Computed values

We ran DD-r2SCANH with spin-orbit coupling on GaTeCl (space group Pnma) and found that its Eg^dir − Eg (DD-r2SCANH) is 0.16 eV. We ran DD-r2SCANH with spin-orbit coupling on Ga2Ag2Te3Se (space group C2) and found that its Eg^dir − Eg (DD-r2SCANH) is 0.00 eV. When CuNaS (space group P63/mmc) is calculated with DD-r2SCANH with spin-orbit coupling, the Eg^dir − Eg (DD-r2SCANH) is 0.00 eV. When Ba2Ca3Si2N6 (space group C2/m) is calculated with DD-r2SCANH with spin-orbit coupling, the Eg^dir − Eg (DD-r2SCANH) is 0.15 eV. We ran DD-r2SCANH with spin-orbit coupling on elpasolite InNaRb2F6 and found that its Eg^dir − Eg (DD-r2SCANH) is 0.00 eV. We ran DD-r2SCANH with spin-orbit coupling on Be2TeSe (space group Pna21) and found that its Eg^dir − Eg (DD-r2SCANH) is 0.03 eV. We ran DD-r2SCANH with spin-orbit coupling on BiAlWO6 (space group P21/c) and found that its Eg^dir − Eg (DD-r2SCANH) is 0.09 eV. We ran DD-r2SCANH on pure-silica zeolite A (SiO2) and found that its Eg^dir − Eg (DD-r2SCANH) is 0.00 eV. We ran DD-r2SCANH with spin-orbit coupling on CsCdThPSe2 (space group Cmcm) and found that its Eg^dir − Eg (DD-r2SCANH) is 0.02 eV. When beta-TeO3 is calculated with DD-r2SCANH with spin-orbit coupling, the Eg^dir − Eg (DD-r2SCANH) is 0.00 eV. When Zn5Ga3Al2As5S5 (space group Pmm2) is calculated with DD-r2SCANH with spin-orbit coupling, the Eg^dir − Eg (DD-r2SCANH) is 0.00 eV. We ran DD-r2SCANH with spin-orbit coupling on Sr3TeSe2 (space group P-3m1) and found that its Eg^dir − Eg (DD-r2SCANH) is 0.81 eV. When pyrochlore Ti2Bi2O7 is calculated with DD-r2SCANH with spin-orbit coupling, the Eg^dir − Eg (DD-r2SCANH) is 0.00 eV. When olivine-type ScLiSiO4 is calculated with DD-r2SCANH, the Eg^dir − Eg (DD-r2SCANH) is 0.00 eV. We ran DD-r2SCANH with spin-orbit coupling on TlIn3O8H5F (space group Pmn21) and found that its Eg^dir − Eg (DD-r2SCANH) is 0.00 eV. We ran DD-r2SCANH with spin-orbit coupling on Zn4B6O12Se (space group I-43m) and found that its Eg^dir − Eg (DD-r2SCANH) is 0.00 eV.